Computed values

With r2SCAN+rVV10//rev-vdW-DF2, we obtain for Ru(C2H5)(CO)* → Ru(C2H5)* + CO* on Ru(10-11) (remark: the same calculation in rev-vdW-DF2 missed its lab check) an activation barrier relative to the adsorbed reactant of 0.11 eV.

Calculations on the reaction MoHCp(CO)2* → MoHCp(CO)* + CO* on Mo(110) with r2SCAN+rVV10//rev-vdW-DF2 (remark: the same calculation in rev-vdW-DF2 missed its lab check) yield an activation barrier relative to the adsorbed reactant of 0.45 eV.

Calculations on CHCHCHCHCH(ads) → CHCHCH(ads) + C2H2(ads) on mixed-terminated (Ni/Si) NiSi(111) with RPBE//rev-vdW-DF2 yield an activation barrier relative to the adsorbed reactant of 0.91 eV.

With optB88-vdW//rev-vdW-DF2, we obtain for the decomposition of surface-bound SiICH3 to surface-bound CH3 and SiI on silicon-terminated tetragonal MoSi2(112) (remark: the same calculation in rev-vdW-DF2 missed its lab check; the surface itself rearranges) an activation barrier relative to the adsorbed reactant of 1.30 eV.

Calculations on the reaction NbHCp2* → NbH(Cp)* + (Cp)* on Si-terminated NbSi2(10-12) with RPBE//rev-vdW-DF2 (remark: the barrier may be far too high, as the path may not begin at the reactant's lowest pose; the saddle is mainly another motion than the bond's breaking) yield an activation barrier relative to the adsorbed reactant of 1.35 eV.

Calculations on the reaction Mo(N(CH3)2)(NH3)* → Mo(N(CH3)2)(NH2)* + H* on Mo/N-terminated β-Mo2N(001) with rev-vdW-DF2 (remark: this method missed its lab check) yield an activation barrier relative to the adsorbed reactant of 0.62 eV.

Calculations on SiF3CH3* → CH3* + SiF3* on W(110) with r2SCAN+rVV10//rev-vdW-DF2 (remark: the same calculation in rev-vdW-DF2 missed its lab check; DFT didn't follow the whole path) yield an activation barrier relative to the adsorbed reactant of 0.37 eV and a saddle-point energy with respect to the gaseous reactant of -0.07 eV.

With optB88-vdW//rev-vdW-DF2, we obtain for the reaction CHCHNH* → CHCHN* + H* on Si-terminated NiSi2(111) (remark: the same calculation in rev-vdW-DF2 missed its lab check) an activation barrier relative to the adsorbed reactant of 1.23 eV.